## Cl2 on fluorinated wurtzite ZnO(10-10) with 11.9 F/nm², associative (non-dissociative) adsorption at 0.75 nm⁻²
r2SCAN+rVV10 results
remark: the surface is metastable, as it has a lower form
net Bader charge on the adsorbate: 0.02 e
vacuum level shift on adsorption: -0.17 eV

## adsorption system of ClF3 on hydroxylated TiO2(001) (anatase), 4.7 terminal OH nm^-2, associative (non-dissociative) adsorption at 0.78 nm⁻²
r2SCAN+rVV10 results
remark: partly dissociated, with a bond stretched by over 18%; the real surface's reconstruction is left out
net Bader charge on the adsorbate: -0.46 e
vacuum level shift on adsorption: 0.13 eV

## HBr adsorbed on α-cristobalite SiO2(101) with 2.4 –OSi(CH3)3 and 2.4 –OH per nm², associative (non-dissociative) adsorption at 0.61 nm⁻²
r2SCAN+rVV10 results
remark: one of several forms of this termination
net Bader charge on the adsorbate: 0.00 e
vacuum level shift on adsorption: 0.10 eV

## adsorption structure of H2O on bare, non-hydroxylated β-Si3N4(0001), associative (non-dissociative) adsorption at 0.67 nm⁻²
r2SCAN+rVV10 results
remark: the search probably missed a loosely bound state; the surface is metastable, as it has a lower form; at best metastable, as a reacted form is lower in r2SCAN+rVV10
net Bader charge on the adsorbate: -0.07 e
vacuum level shift on adsorption: 0.01 eV

## Ru(C2H5)Cl(CO)3 adsorbed on Ru(0001)
rev-vdW-DF2 results
remark: a ligand is bound by another atom than usual
net Bader charge on the adsorbate: -1.09 e
work function change on adsorption (one adsorbate per 1.59 nm²): 0.16 eV
highest harmonic wavenumber of the adsorbate: 3036 cm-1

## Mo(321) with adsorbed Al(CH3)3Cl
rev-vdW-DF2 results
remark: some starts fell apart, so it may be short-lived
net Bader charge on the adsorbate: -0.82 e
work function change on adsorption (one adsorbate per 1.11 nm²): -0.33 eV
highest harmonic wavenumber of the adsorbate: 3013 cm-1

## SiMe2(NMe2)2 adsorbed on hydroxylated bixbyite Y2O3(111), with 3.1 bridging OH per nm², associative (non-dissociative) adsorption at 0.52 nm⁻²
r2SCAN+rVV10 results
net Bader charge on the adsorbate: -0.05 e
vacuum level shift on adsorption: -0.34 eV

## SiH3(NiPr2) on clean MgO(100), associative (non-dissociative) adsorption at 0.71 nm⁻²
r2SCAN+rVV10 results
net Bader charge on the adsorbate: -0.09 e
vacuum level shift on adsorption: 0.22 eV

## Cl2 adsorbed on Ir(111), with a quarter layer of O in fcc hollows (2×2), coverage 0.98 per nm², intact
r2SCAN+rVV10 results
remark: at best metastable, as a reacted form is lower in r2SCAN+rVV10
net Bader charge on the adsorbate: -0.26 e
work function change on adsorption: 0.38 eV

## Sn(NMe2)4 adsorbed on 4H-SiC(0001), with one OH on each top Si atom, associative (non-dissociative) adsorption at 1.02 nm⁻²
r2SCAN+rVV10 results
remark: an idealized termination
net Bader charge on the adsorbate: 0.10 e
vacuum level shift on adsorption: -0.81 eV

## Al(NMe2)3 adsorbed on fluorinated α-Al2O3(0001), with 15.3 bridging F per nm², associative (non-dissociative) adsorption at 0.73 nm⁻²
r2SCAN+rVV10 results
net Bader charge on the adsorbate: 0.05 e
vacuum level shift on adsorption: 0.02 eV

## Ni(CH3C(O)CHC(CH2)O)(acac) adsorbed on Si-terminated NiSi2(111), acac: acetylacetonate
rev-vdW-DF2 results
remark: some starts fell apart, so it may be short-lived
net Bader charge on the adsorbate: -2.11 e
work function change on adsorption (one adsorbate per 1.54 nm²): -0.77 eV
highest harmonic wavenumber of the adsorbate: 3102 cm-1

## adsorbed Mo(CO)4 on Si-terminated tetragonal MoSi2(112)
rev-vdW-DF2 results
remark: some starts fell apart, so it may be short-lived
net Bader charge on the adsorbate: -1.74 e
work function change on adsorption (one adsorbate per 1.24 nm²): 0.35 eV
highest harmonic wavenumber of the adsorbate: 1997 cm-1

## Rh(211) with adsorbed CH3CH2CH2
rev-vdW-DF2 results
net Bader charge on the adsorbate: -0.14 e
work function change on adsorption (one adsorbate per 1.07 nm²): -0.38 eV
highest harmonic wavenumber of the adsorbate: 3000 cm-1

## SiCl4 adsorbed on the bare a-InGaZnO4 surface (a = amorphous), associative (non-dissociative) adsorption at 0.86 nm⁻²
r2SCAN+rVV10 results
remark: one small patch, and a learned potential made the glass; at best metastable, as a reacted form is lower in r2SCAN+rVV10
net Bader charge on the adsorbate: 0.11 e
vacuum level shift on adsorption: 0.37 eV

## AsH3 precursor or reactant on a fluorinated monoclinic HfO2(-111) surface with 18.3 fluorine atoms per nm², associative (non-dissociative) adsorption at 0.76 nm⁻²
r2SCAN+rVV10 results
remark: the surface is metastable, as it has a lower form; a bond of the surface opens
net Bader charge on the adsorbate: 0.15 e
vacuum level shift on adsorption: -0.41 eV